Simulation summary

* CsCl-type CsI in Pm-3m: PET-MAD-S 1.6 (machine-learned potential) longitudinal speed of sound in a polycrystal 2.260 km/s, transverse speed of sound in a polycrystal 1.346 km/s, elastic Debye temperature 121.5 K [experiment: longitudinal speed of sound = 2.212 km/s (CsCl structure, polycrystal, derived from elastic constants and density, VRH average), transverse speed of sound = 1.276 km/s (CsCl type, 286 K, Hill average of single-crystal elastic constants, ultrasonic pulse), Debye temperature = 100 K]
* CdHg2Se3 in P3m1: DFT (PBE) (remark: doubtful: the k-mesh, or the interpolation on it, may be too coarse) longitudinal speed of sound in a polycrystal 2.995 km/s, transverse speed of sound in a polycrystal 1.395 km/s, elastic Debye temperature 149.8 K
* Hf2N4Si in Fd-3m: DFT (PBEsol) longitudinal speed of sound in a polycrystal 6.978 km/s, transverse speed of sound in a polycrystal 4.003 km/s, elastic Debye temperature 588.4 K
* LiAgSe in F-43m: MACE-MPA-0 (machine-learned potential) longitudinal speed of sound in a polycrystal 3.480 km/s, transverse speed of sound in a polycrystal 1.676 km/s, elastic Debye temperature 204.1 K
* pyrochlore Cd2Nb2O7: MACE-MPA-0 (machine-learned potential) longitudinal speed of sound in a polycrystal 6.524 km/s, transverse speed of sound in a polycrystal 3.528 km/s, elastic Debye temperature 493.0 K
* Al2Cl6CsRb in F-43m: PET-OMat-S (machine-learned potential) longitudinal speed of sound in a polycrystal 3.437 km/s, transverse speed of sound in a polycrystal 1.773 km/s, elastic Debye temperature 191.7 K
* YPdBi in F-43m, on the lattice of YNiBi: MACE-MPA-0 (machine-learned potential) longitudinal speed of sound in a polycrystal 4.593 km/s, transverse speed of sound in a polycrystal 2.178 km/s, elastic Debye temperature 256.8 K
* NaCl-type SSn: PET-OMAD-S (machine-learned potential) longitudinal speed of sound in a polycrystal 4.245 km/s, transverse speed of sound in a polycrystal 2.178 km/s, elastic Debye temperature 253.1 K [experiment: SSn (Pnma): longitudinal speed of sound = 3715 m/s (ultrasonic pulse echo), transverse speed of sound = 1701 m/s (ultrasonic pulse echo); SSn (orthorhombic layer, Pnma): Debye temperature = 300 K (calorimetric, three-dimensional Debye fit over narrow temperature range)]
* BiMg3 in Pm-3m, in the Mg3Sb lattice: PET-OMAD-S (machine-learned potential) longitudinal speed of sound in a polycrystal 3.761 km/s, transverse speed of sound in a polycrystal 1.627 km/s, elastic Debye temperature 194.0 K
* spinel Al2HgSe4: PET-OMAD-S (machine-learned potential) longitudinal speed of sound in a polycrystal 4.279 km/s, transverse speed of sound in a polycrystal 2.253 km/s, elastic Debye temperature 264.8 K
* Lu4Bi3P in Pm-3m: DFT (PBE) (remark: doubtful) longitudinal speed of sound in a polycrystal 3.208 km/s, transverse speed of sound in a polycrystal 1.787 km/s, elastic Debye temperature 195.2 K
* Fe in Fm-3m: PET-OMat-S (machine-learned potential) longitudinal speed of sound in a polycrystal 5.185 km/s, transverse speed of sound in a polycrystal 3.334 km/s, elastic Debye temperature 500.6 K [experiment: Fe (Im-3m): longitudinal speed of sound = 6 km/s (polycrystal, Armco iron, commercial purity), transverse speed of sound = 3224 m/s (293 K), Debye temperature = 467 K (bulk Fe, approximate value)]
* AuCu3-type Sn3Th: PET-MAD-S 1.6 (machine-learned potential) longitudinal speed of sound in a polycrystal 3.359 km/s, transverse speed of sound in a polycrystal 1.499 km/s, elastic Debye temperature 169.7 K
* cubic SnTe: DFT (PBEsol) longitudinal speed of sound in a polycrystal 3.678 km/s, transverse speed of sound in a polycrystal 2.173 km/s, elastic Debye temperature 228.4 K [experiment: longitudinal speed of sound = 3005 m/s, transverse speed of sound = 1750 m/s (ultrasonic pulse echo), Debye temperature = 184 K (from elastic constants, ultrasonic pulse echo)]
* antiperovskite AlCLa3: PET-MAD-S 1.6 (machine-learned potential) longitudinal speed of sound in a polycrystal 4.727 km/s, transverse speed of sound in a polycrystal 2.780 km/s, elastic Debye temperature 303.1 K
* Sc3AlGe in Pm-3m: DFT-LDA longitudinal speed of sound in a polycrystal 6.181 km/s, transverse speed of sound in a polycrystal 3.575 km/s, elastic Debye temperature 411.0 K